Calculations on an O vacancy with added 2 H near the interface of amorphous HfO2 on amorphous In3GaZn2O8 (0.5 Å into the amorphous In3GaZn2O8 from interface 1) with DFT (r2SCAN) (remark: one site in one model; a lower structure may be missing; not checked against measurements) yield a passivation reaction energy (negative if exothermic) exchanging atoms with H2 molecules (Fermi level at mid-gap of amorphous In3GaZn2O8) of -1.17 eV. Calculations on the reaction Ru(dmbd)(CO)2* + H2 → RuH(CO)2(dmbd·H)* on OH-terminated amorphous Al2O3 (7.2 groups/nm²) bearing Ru(dmbd)(CO)2* formed from Ru(dmbd)(CO)3 by CO elimination (1.11 nm² cell) with r2SCAN+rVV10 (remark: not checked against measurements; one patch of a glass that a learned potential made; the slab has a lower form) yield a reaction energy (from the separated reactants to the adsorbed products) of -0.08 eV. With DFT (r2SCAN), we obtain for a Zn atom (bonded to 4 O; 3.80 Å from the defect) at interstitial H (charge -1; as a hydroxyl; nearest metals Zn at 2.3 Å, In at 2.4 Å, In at 2.7 Å, In at 2.8 Å and In at 3.0 Å) in amorphous In-Ga-Zn oxide (In:Ga:Zn = 3:1:2) (remark: such values missed their lab check; a learned potential made the glass; metals trap two of the electrons, and in HSE06 such forms are almost never as stable as charge +1; includes a lasting rearrangement of the glass) a quadrupole coupling C_Q of ⁶⁷Zn of 23.0 MHz and a field-gradient asymmetry η of 0.85. Calculations on the gas-phase dissociation ZrCpMe → ZrMe + Cp with ωB97M-V//ωB97X-D3(BJ) (remark: not checked against measurements; a ground state's spin is unsure) yield a bond dissociation energy at 0 K of 4.49 eV. Calculations on substitutional nickel on the gallium site (Ni_Ga) in β-gallia (C2/m) (on the Ga site with 6 O neighbours at a mean 2.00 Å, net spin 1 μB at charge 0 and 2 μB at charge -1) with r2SCAN + one-dimensional multiphonon theory with HSE06 coupling (remark: depends on where the coupling is taken; such values missed their lab check badly, and real capture can be far faster) yield a direct multiphonon capture cross-section at 300 K (electron capture at charge 0) of 3.2e-17 cm². Calculations on the gas-phase reaction Li(NMe2) → Li + NMe2 with PBE0-D3(BJ) yield a Li-N distance to the leaving ligand in the reactant of 1.737 Å, a total Wiberg-Mayer bond order to the leaving ligand of 0.28, a relaxed force constant of the bond that breaks of 190 N/m, a Bader charge on the leaving ligand in the reactant of -0.90 e and an electronic dissociation energy to unrelaxed fragments of 222 kJ/mol. Calculations on an I atom (in H2HfI2N; bonded to Hf; one of 2 alike) of the adsorbed product of the step O-HfI3* + NH3 → O-HfI2(NH2)* + HI (earlier: HfI4 binds at O-H and loses I as HI) on (101)-oriented α-cristobalite SiO2 with a single-silanol surface concentration of 4.9 × 10¹⁴ cm⁻² (coverage 0.61 per nm²) with r2SCAN ΔSCF on r2SCAN+rVV10 geometries (remark: its lab check passed, but had no case like this; the product may have lower forms) yield a core-level I 3d5/2 binding energy (from the vacuum level of the adsorbate-free surface, calibrated to one measured line) of 625.29 eV. With hybrid DFT (HSE06), we obtain for substitutional scandium on the magnesium site (Sc_Mg) in rutile magnesium difluoride (remark: this method missed its lab check on levels) a zero phonon line (hole capture at charge 0) of 7.72 eV, a relaxation energy (hole capture at charge 0) of 1.71 eV, a mean phonon energy (hole capture at charge 0) of 61 meV, a lower bound on the Huang Rhys factor (hole capture at charge 0) of 28.2, a classical barrier to nonradiative capture (hole capture at charge 0) of 5.28 eV and an emission peak if radiative (hole capture at charge 0) of 6.01 eV. With rev-vdW-DF2, we obtain for the migration of one CH3CH(CH2)CH3 group from surface-bound Al(CH3CH(CH2)CH3)3I to surface-bound TiI3 to produce Al(CH3CH(CH2)CH3)2I* and Ti(CH3CH(CH2)CH3)I3* on the Al-terminated Al3Ti(110) slab (remark: this method missed its lab check; only an estimate, as no saddle converged) an activation barrier from the separately adsorbed reactants of 1.10 eV. With binary-encounter-Bethe (BEB) theory on Hartree-Fock orbitals with an ωB97M-V threshold, we obtain for gaseous SiH2(NH2) (name: amidodihydridosilicon) (remark: not checked against measurements) a total electron-impact ionization cross section at 8 eV of 0.0873 Å², a total electron-impact ionization cross section at 10 eV of 0.440 Å², a total electron-impact ionization cross section at 12 eV of 0.774 Å², a total electron-impact ionization cross section at 15 eV of 1.57 Å², a total electron-impact ionization cross section at 20 eV of 3.07 Å² and a total electron-impact ionization cross section at 30 eV of 5.18 Å². With DFT (r2SCAN), we obtain for an In atom (neighbours O at 2.12, 2.13, 2.27 and 2.34 Å; H at 1.69 Å; nearest metal In at 3.23 Å; 1.69 Å from the defect) at interstitial H (charge -1; as H on metal; nearest metals In at 1.7 Å, Ga at 2.3 Å, In at 3.0 Å, Ga at 3.2 Å and Ga at 3.2 Å) in amorphous ternary oxide containing indium and gallium in a mole ratio of 3 to 1 (remark: such values missed their lab check, which had only other elements; a learned potential made the glass; the structure isn't a minimum in HSE06; usually not the lowest form at this charge; includes a lasting rearrangement of the glass) a quadrupole coupling C_Q of ¹¹⁵In of -534 MHz and a field-gradient asymmetry η of 0.36. Calculations on NO* on Ni/Si-terminated NiSi(111) (1.16 nm² cell) with rev-vdW-DF2 (remark: not checked against measurements; the surface itself rearranges; at best metastable in rev-vdW-DF2; the program warned about an electronic state) yield a mean adsorption energy per adsorbate (negative if bound) (13.0 per nm²) of -1.42 eV. With hybrid DFT (HSE06), we obtain for substitutional sulfur on the oxygen site (S_O) in magnesium monoxide (MgO) (Fm-3m) (net spin 0 μB at charge +4 and 1 μB at charge +3) (remark: one charge is never the lowest (negative U); an unsure charge correction) a transition level above valence band (+4/+3) of 1.19 eV and a transition level below conduction band (+4/+3) of 5.35 eV. With DFT (r2SCAN), we obtain for an O atom (bonded to 2 In and 2 Zn at 1.92 to 2.26 Å) in amorphous mixed oxide of indium, gallium and zinc in the atomic proportions 2:1:2 (defect-free, quenched sample 2) (remark: such values missed their lab check; a learned potential made the glass) a quadrupole coupling C_Q of ¹⁷O of 1.11 MHz and a field-gradient asymmetry η of 0.47. With r2SCAN+rVV10, we obtain for the reaction Si-H + HF → Si-F + H2 of one molecule with one Si-H bond in Si36N22C28H54 model of a-SiCN:H at 39 at% H (at one 1.47 Å bond picked as typical, with the attacked Si bonded to 1 H and 3 N, and the leaving H to 1 Si) (remark: this method missed its lab check on reaction energies; the glass is a bond-switching model) a reaction energy (from the free gas and the empty glass, with the by-product removed to the gas, negative if favourable) of -1.52 eV. Calculations on InGaZnO4 (R3m) with Zr on 6.25% of the Ga sites (7.7×10²⁰ cm⁻³) (crystal with Ga and Zn in separate layers, periodic array of neutral dopants, at the undoped r2SCAN lattice, no spin-orbit coupling) with DFT (r2SCAN) (remark: the same calculation in HSE06 missed its lab check) yield a Fermi level above the valence band edge of 2.777 eV, a rise of the absorption edge of 1.036 eV, an optical effective mass of the electrons of 0.398 m_e and a unscreened plasma energy of 1.63 eV. With PBEsol on r2SCAN+rVV10 geometries, we obtain for a free-standing (-111) film of 6 cation layers cut from monoclinic (P21/c) HfO2 (bare, doped with 1 Nb for Hf and 1 N for O per 44 Å² cell, dopants in the second cation layer) (remark: not checked against measurements) a solution energy (taking up monoclinic NbON and giving off monoclinic HfO2) of 0.398 eV per Nb and a change on doping in the vacuum-level step (face near the dopants minus far face) of 0.14 eV. Calculations on Re on Mo's site beside O on S's site in free-standing monolayer 2H-MoS2 with hybrid DFT (HSE06) (remark: a hybrid suits the metal reservoir poorly; not checked against measurements) yield a formation energy when neutral (from hcp Re, O2 gas, bcc Mo and α-S) of 0.99 eV. With optB88-vdW//rev-vdW-DF2, we obtain for the reaction Ru(PhEt)(chd)* → Ru(cyclo[C(CH2CH2)CHCHCHCHCH])(chd)* + H* on Ru(10-15) (PhEt: ethylbenzene, chd: 1,3-cyclohexadiene) (remark: the same calculation in rev-vdW-DF2 missed its lab check) an energy of the transition state relative to the gas-phase reactant of -4.78 eV. With detailed balance with unit sticking on r2SCAN+rVV10//rev-vdW-DF2, we obtain for the O2/Cu(111) adsorption system (remark: the same calculation in rev-vdW-DF2 missed its lab check on binding energies) a log10 of the desorption rate constant in s⁻¹ (200 °C) of 4.5, a log10 of the desorption rate constant in s⁻¹ (300 °C) of 6.6 and a log10 of the desorption rate constant in s⁻¹ (400 °C) of 8.0. Calculations on an O atom (bonded to 1 In, 1 Ga and 1 Zn at 1.83 to 2.04 Å) in amorphous InGaZnO4 (cooled at 270 K/ps) (defect-free, quenched sample 5) with DFT (r2SCAN) (remark: such values missed their lab check; a learned potential made the glass) yield a quadrupole coupling C_Q of ¹⁷O of 4.80 MHz and a field-gradient asymmetry η of 0.40. Calculations on the reaction B-O + NH3 → B-NH2 + H-O of one molecule with one B-O bond in BSG oxide with a 4:15 B-to-Si atomic ratio (simulation cell Si30B8O72) (at one 1.37 Å bond picked for a low transition state, with the attacked B bonded to 3 O, and the leaving O to 1 B and 1 Si at an angle of 124° to the bond) with r2SCAN on r2SCAN+rVV10 geometries (remark: the same calculation in r2SCAN+rVV10 missed its lab check on reaction energies; the glass is a bond-switching model) yield a reaction energy (from the free gas and the empty glass, negative if favourable) of -0.23 eV. With DFT (r2SCAN), we obtain for a Zn atom (bonded to 4 O; 3.87 Å from the defect) at an O vacancy holding two H (charge 0; as two H on metals; the missing O was bonded to 2 In and 1 Zn; nearest metals In at 2.1 Å, In at 2.1 Å, Zn at 2.2 Å, In at 3.2 Å and Zn at 3.2 Å) in amorphous mixed oxide of indium, gallium and zinc in the atomic proportions 5:1:3 (remark: such values missed their lab check; a learned potential made the glass) a quadrupole coupling C_Q of ⁶⁷Zn of -30.2 MHz and a field-gradient asymmetry η of 0.53. Calculations on the P–I pair (neutral atoms, isolated) (lowest electronic state found, head-on collision, by centre-of-mass energy) with scalar-relativistic PBE0 (remark: not checked against measurements) yield a distance of closest approach (at 1 eV) of 1.870 Å, a distance of closest approach (at 3 eV) of 1.790 Å, a distance of closest approach (at 10 eV) of 1.623 Å, a distance of closest approach (at 30 eV) of 1.401 Å, a distance of closest approach (at 100 eV) of 1.097 Å and a distance of closest approach (at 300 eV) of 0.820 Å.